First-principles data

compound; space group; theory; remark; mixing enthalpy with respect to P4/mmm Cs2RhBr5 and P4/mmm Cs2IrBr5 [meV/atom]
Cs4IrRhBr10; I4/mmm; BEEF-vdW; doubtful: it includes the strain energy of another functional's geometry; -2.786